Q: What does optB88-vdW//rev-vdW-DF2 give for an adlayer of Cp on Al/Cu-terminated θ-CuAl2(101) (1.41 nm² cell) (remark: not checked against measurements)?
A: The average formation energy per adsorbed species at 0.7 per square nanometre, relative to CH$_{4}$ and H$_{2}$ in the gas phase is 5.15 eV, the average formation energy per adsorbed species at 1.4 per square nanometre, relative to CH$_{4}$ and H$_{2}$ in the gas phase is 5.17 eV, the average formation energy per adsorbed species at 2.1 per square nanometre, relative to CH$_{4}$ and H$_{2}$ in the gas phase is 5.22 eV, the average formation energy per adsorbed species at 2.8 per square nanometre, relative to CH$_{4}$ and H$_{2}$ in the gas phase is 5.24 eV, the average formation energy per adsorbed species at 3.6 per square nanometre, relative to CH$_{4}$ and H$_{2}$ in the gas phase is 5.39 eV and the average formation energy per adsorbed species at 4.3 per square nanometre, relative to CH$_{4}$ and H$_{2}$ in the gas phase is 5.48 eV.

Q: What does rev-vdW-DF2 give for D0₂₃-ZrAl$_{3}$(110) (Al-terminated) with an adlayer of F atoms (surface cell area 1.47 nm²) (remark: not checked against measurements; the surface itself rearranges; may be far too high, as forms that rebuild the surface were set aside)?
A: The adsorbate formation energy averaged over the layer, 14.3 nm⁻², with the chemical potential set by F$_{2}$(g) is -4.49 eV and the adsorbate formation energy averaged over the layer, 16.3 nm⁻², with the chemical potential set by F$_{2}$(g) is -4.45 eV.

Task: estimate the rev-vdW-DF2 result for an adlayer of C2H5 on Al/Cu-terminated η2-CuAl(001) (axes b < c < a) (1.23 nm² cell) (remark: not checked against measurements).
Answer: average formation energy per adsorbed species at 6.5 per square nanometre, relative to CH$_{4}$ and H$_{2}$ in the gas phase 1.02 eV and average formation energy per adsorbed species at 8.1 per square nanometre, relative to CH$_{4}$ and H$_{2}$ in the gas phase 1.26 eV

Q: What does RPBE//rev-vdW-DF2 give for an adlayer of Al(CH3) on Ir(100) (1.19 nm² cell) (remark: not checked against measurements; lies above a mixture of thinner and denser layers in rev-vdW-DF2)?
A: The average formation energy per adsorbate with respect to solid Al, CH$_{4}$ gas and H$_{2}$ gas, 3.4 adsorbates/nm² is -1.85 eV and the average formation energy per adsorbate with respect to solid Al, CH$_{4}$ gas and H$_{2}$ gas, 5.0 adsorbates/nm² is -1.85 eV.

Task: estimate the optB88-vdW//rev-vdW-DF2 result for OH-covered Al/Ru-terminated RuAl(110) (surface cell area 1.01 nm²) (remark: not checked against measurements).
Answer: average formation energy per adsorbed species at 1.0 per square nanometre, relative to H$_{2}$O and H$_{2}$ in the gas phase -0.87 eV, average formation energy per adsorbed species at 3.9 per square nanometre, relative to H$_{2}$O and H$_{2}$ in the gas phase -0.88 eV, average formation energy per adsorbed species at 5.9 per square nanometre, relative to H$_{2}$O and H$_{2}$ in the gas phase -0.87 eV, average formation energy per adsorbed species at 7.9 per square nanometre, relative to H$_{2}$O and H$_{2}$ in the gas phase -0.81 eV and average formation energy per adsorbed species at 9.9 per square nanometre, relative to H$_{2}$O and H$_{2}$ in the gas phase -0.78 eV

Q: What does r²SCAN+rVV10//rev-vdW-DF2 give for layer of Cl adatoms on the (100) surface of Rh (surface cell area 1.16 nm²) (remark: at best metastable in rev-vdW-DF2; lies above a mixture of thinner and denser layers in rev-vdW-DF2)?
A: The adsorbate formation energy averaged over the layer, 12.0 nm⁻², with the chemical potential set by Cl$_{2}$(g) is -1.52 eV.